Calculated properties

We ran PBEsol on Ag6 Hf3 Ti1 Zr2 [No. 35] and found that its density of states within about 0.4 eV of the Fermi level is 0.543 states/eV per atom, its shear modulus (Hill average) is 56.75 GPa, its Young's modulus (Hill average) is 148.4 GPa, its highest zone-centre vibration of the computed cell is 225.5 cm⁻¹, its energy of mixing from HfZrAg2 and HfTiAg2 in the P4mm structure is 7.827 meV/atom and its Poisson's ratio (Hill average) is 0.307. When Pb substituting for Zr (site 1 of 4) in HfZr4MoN6 [P3m1] (1 in 16) is calculated with r2SCAN+SOC, the density of states within about 0.4 eV of the Fermi level is 0.353 states/eV per atom. We ran LAK on Ti substituting for Ta (Ti_Ta) in AlB2-type TaB2 (1 out of 8) and found that its density of states within about 0.4 eV of the Fermi level is 0.290 states/eV per atom. When a neutral vacant Pd site (Va_Pd) (next to 12 Au) in Au7 Pd3 [No. 12] (30-atom host supercell) is calculated with PBEsol, the density of states within about 0.4 eV of the Fermi level is 0.401 states/eV per atom. When Hf substituting for Al (Hf_Al) in B2 RuAl (1 out of 16) is calculated with vdW-DF3-opt2, the density of states within about 0.4 eV of the Fermi level is 0.767 states/eV per atom. When W3Mo3Cr2N8 [P3m1] is calculated with optB86b-vdW, the density of states within about 0.4 eV of the Fermi level is 0.519 states/eV per atom. We ran r2SCAN on Ti substituting for Zr (Ti_Zr) in Pd1 Sb3 Zr2 [No. 115] (doped with 12.5% titanium) and found that its density of states within about 0.4 eV of the Fermi level is 0.494 states/eV per atom. We ran vdW-DF-C09 on Cd substituting for Ti in Ti3Pt [Pm-3n] (4.17% Cd) and found that its density of states within about 0.4 eV of the Fermi level is 1.177 states/eV per atom.